{"compound": "amorphous InGaZnO4 of low density (5.24 g/cm³)", "system": "Ga atom (bonded to 4 O; 3.36 Å from the defect) at interstitial H (charge -1; as H on metal; nearest metals Zn at 1.6 Å, Zn at 1.8 Å, Zn at 3.3 Å, Ga at 3.4 Å and Ga at 3.7 Å)", "method": "DFT (r2SCAN)", "remark": "such values missed their lab check; a learned potential made the glass; usually not the lowest form at this charge", "quadrupole coupling C_Q of ⁷¹Ga [MHz]": 9.0, "field-gradient asymmetry η": 0.78}